{"compound": "Na2PtH6(1 1 1)", "space_group": "Fm-3m, cubic", "system": "film 12.5 angstroms in thickness", "method": "PBE0@PBE", "valence band maximum below the vacuum level [eV]": 6.96}
{"compound": "YAl3N4(11-20)", "space_group": "P3m1, trigonal", "system": "film 6.5 angstroms in thickness", "method": "HSE", "valence band maximum below the vacuum level [eV]": 5.26}
{"compound": "SnSb2Te4", "space_group": "R-3m, rhombohedral", "system": "2D form, 1 ML", "method": "r2SCAN+rVV10", "valence band maximum below the vacuum level [eV]": 5.01}
{"compound": "HfSn2S4Se2", "system": "neutral Se vacancy (next to 3 Sn) in a sheet, 27-atom simulation cell", "method": "HSE", "remark": "doubtful", "valence band maximum below the vacuum level [eV]": 6.27}
{"compound": "In6Se5S", "system": "2D form", "method": "GGA-PBEsol", "remark": "doubtful", "valence band maximum below the vacuum level [eV]": 6.10}
{"compound": "ordered InSe0.5S0.5", "space_group": "R3m, rhombohedral", "system": "2D form, 2-layer slab", "method": "HSE06@PBE", "remark": "doubtful", "valence band maximum below the vacuum level [eV]": 6.45}
{"compound": "ordered GaP0.4As0.6(1 0 0)", "space_group": "Imm2, orthorhombic", "system": "film 7.9 angstroms in thickness", "method": "rSCAN", "valence band maximum below the vacuum level [eV]": 5.41}
{"compound": "ordered Mg0.25Hg0.25Zn0.5O(11-20)", "space_group": "P3m1, trigonal", "system": "film 5.0 angstroms in thickness", "method": "r²SCAN", "valence band maximum below the vacuum level [eV]": 5.86}